Computed values

ωB97M-V without VV10//ωB97X-D3(BJ) gives gaseous GaH2Et (name: ethyldihydridogallium) (remark: not checked against measurements) a mean static electronic polarizability of 8.52 Å³.